Simulation summary

- Hf₃V₂Al₆ (space group No. 59): r2SCAN nearest-neighbour V–Al distance 2.58 angstrom, dNN(Al–Al) 2.60 angstrom, nearest-neighbour Hf–Al distance 2.79 angstrom
- Cs₄KMg₃Br₁₂ (space group No. 229): r2SCAN+rVV10 nearest-neighbour Mg–Br distance 2.51 angstrom, nearest-neighbour K–Br distance 2.99 angstrom, nearest-neighbour Cs–Br distance 3.89 angstrom
- AgCm3SnS7 (space group P63): r2SCAN nearest-neighbour Sn–S distance 2.38 angstrom, nearest-neighbour Ag–S distance 2.47 angstrom, minimum Cm–S interatomic distance 2.79 angstrom
- Ta₂CrRh (space group No. 123): r2SCAN nearest-neighbour Ta–Cr distance 2.65 angstrom, nearest-neighbour Ta–Rh distance 2.76 angstrom
- Ce₅NpN₆ (space group No. 12): r2SCAN nearest-neighbour Np–N distance 2.45 angstrom, nearest-neighbour Ce–N distance 2.52 angstrom
- Sc2Zr3Sn4 (space group P21/c): r2SCAN nearest-neighbour Zr–Sn distance 2.86 angstrom, nearest-neighbour Sc–Sn distance 2.96 angstrom
- LaScMg₂ (space group No. 123): r2SCAN nearest-neighbour Sc–Mg distance 3.12 angstrom, nearest-neighbour La–Mg distance 3.48 angstrom
- PbCd₂Ni₂O₆ (space group No. 12): r2SCAN+U nearest-neighbour Ni–O distance 2.06 angstrom, nearest-neighbour Pb–O distance 2.14 angstrom, nearest-neighbour Cd–O distance 2.27 angstrom
- CsNaCoI4 (space group P21/m): r2SCAN+U+rVV10 nearest-neighbour Co–I distance 2.58 angstrom, nearest-neighbour Na–I distance 3.09 angstrom, nearest-neighbour Cs–I distance 3.69 angstrom
- CaIrTeO₆ (space group No. 163): r2SCAN nearest-neighbour Te–O distance 1.95 angstrom, nearest-neighbour Ir–O distance 2.00 angstrom, nearest-neighbour Ca–O distance 2.38 angstrom
- GeAs₂O₇ (space group No. 2): r2SCAN nearest-neighbour As–O distance 1.67 angstrom, nearest-neighbour Ge–O distance 1.86 angstrom
- HfAl₂ (space group No. 141): r2SCAN nearest-neighbour Hf–Al distance 2.81 angstrom, dNN(Al–Al) 2.83 angstrom
- RbCuSb₂Se₄·H₂O (space group No. 62): r2SCAN nearest-neighbour O–H distance 0.97 angstrom, nearest-neighbour Cu–Se distance 2.45 angstrom, nearest-neighbour H–Se distance 2.53 angstrom, nearest-neighbour Sb–Se distance 2.55 angstrom, nearest-neighbour Rb–O distance 2.96 angstrom
- Zr₅PtZn₄ (space group No. 123): r2SCAN nearest-neighbour Zr–Pt distance 2.87 angstrom, nearest-neighbour Zr–Zn distance 2.87 angstrom
- MgNi₄Sn₅ (space group No. 12): r2SCAN nearest-neighbour Ni–Sn distance 2.58 angstrom, nearest-neighbour Mg–Ni distance 2.68 angstrom
- MnRh5Pt2 (space group I4/mmm): r2SCAN nearest-neighbour Mn–Rh distance 2.67 angstrom, dNN(Rh–Rh) 2.67 angstrom, dNN(Pt–Pt) 2.71 angstrom
- CaPd₄As₂ (space group No. 136): r2SCAN nearest-neighbour Pd–As distance 2.53 angstrom, nearest-neighbour Ca–As distance 3.08 angstrom
- UGeMoO₆ (space group No. 102): r2SCAN+U nearest-neighbour Ge–O distance 1.91 angstrom, nearest-neighbour Mo–O distance 2.12 angstrom, nearest-neighbour U–O distance 2.15 angstrom
- Ca₃LaGa₂ (space group No. 26): r2SCAN nearest-neighbour Ca–Ga distance 3.07 angstrom, nearest-neighbour La–Ga distance 3.17 angstrom
- K₃LuIr₂O₉ (space group No. 194): r2SCAN nearest-neighbour Ir–O distance 1.87 angstrom, nearest-neighbour Lu–O distance 2.17 angstrom, nearest-neighbour K–O distance 2.87 angstrom
- Tl₂MnCrS₄ (space group No. 70): r2SCAN+rVV10 nearest-neighbour Cr–S distance 2.17 angstrom, nearest-neighbour Mn–S distance 2.37 angstrom, nearest-neighbour Tl–S distance 3.20 angstrom
- BaMn₄Se₈ (space group No. 166): r2SCAN+rVV10 nearest-neighbour Mn–Se distance 2.52 angstrom, nearest-neighbour Ba–Se distance 3.23 angstrom
- Tl₆SeO₁₂ (space group No. 148): r2SCAN nearest-neighbour Se–O distance 1.83 angstrom, nearest-neighbour Tl–O distance 2.11 angstrom
- Y₃Ni₂ (space group No. 148): r2SCAN dNN(Ni–Ni) 2.48 angstrom, nearest-neighbour Y–Ni distance 2.78 angstrom